First-principles data

## low-density amorphous InGaZnO4 (5.24 g/cm³), In atom (bonded to 5 O; 3.01 Å from the defect) at interstitial H (charge +1; as a hydroxyl; nearest metals Ga at 2.5 Å, Zn at 2.7 Å, In at 2.9 Å, Ga at 3.0 Å and In at 3.0 Å)
HSE06 on r2SCAN geometries results
remark: such values missed their lab check, which had only other elements; a learned potential made the glass
quadrupole coupling C_Q of ¹¹⁵In: -170 MHz